DFT results

r2SCAN run on orthorhombic praseodymium scandate finished: E_form = -3.77 eV/atom
PBEsol run on hexagonal CSbTi2 [P63/mmc, no. 194] finished: net spin moment = 0.00 Bohr magnetons per atom
r2SCAN run on cubic MnSb3 [Im-3, no. 204] finished: compression modulus = 41 GPa
r2SCAN+rVV10 run on Sr3LaZnRuO8 [Amm2], (010) surface (remark: a learned potential puts a cut that couldn't be used 0.14 J/m² lower; the crystal distorts in a learned potential) finished: electron affinity χ from a semilocal functional = 3.84 eV, semi-local DFT ionization potential (IP) = 5.23 eV
HSE06+D3 run on trigonal MgSb4Te7 [P-3m1, no. 164] finished: theoretical direct gap E_g^dir = 0.36 eV, theoretical SOC-corrected band gap = 0.05 eV, density ρ = 6.59 g cm⁻³, signed distance to the hull of all other phases (positive above) = 8 meV per atom
r2SCAN run on hexagonal C3GaZr4 [P63/mmc, no. 194], isolated P impurity finished: P solution enthalpy = -2.25 eV, enthalpy of solution of P at saturation = 0.20 eV, change in crystal volume on incorporating a single phosphorus impurity = -5.3 Å^3
r2SCAN run on orthorhombic GeNiTi [Pnma, no. 62] finished: E_form = -0.70 eV/atom
r2SCAN run on cubic Ni2SiZn [Fm-3m, no. 225] finished: net spin moment = 0.00 Bohr magnetons per atom
r2SCAN+U run on huntite-type erbium iron borate (10-11) surface [R32, no. 155] finished: cation-site CO adsorption energy = -0.59 eV
r2SCAN run on orthorhombic GaLa3Si3 [Imm2, no. 44] (remark: the magnetic order is undecided) finished: net spin moment = 0.14 Bohr magnetons per atom
r2SCAN run on tetragonal AlFeMn (103) surface [P4/nmm, no. 129] finished: surface formation energy = 1.79 J/m2
r2SCAN run on chalcopyrite copper gallium sulfide finished: density ρ = 4.41 g cm⁻³, cohesive energy E_c = 3.87 eV/atom; vs experimental value: density = 4.38 g/cm³ (chalcopyrite, 298 K)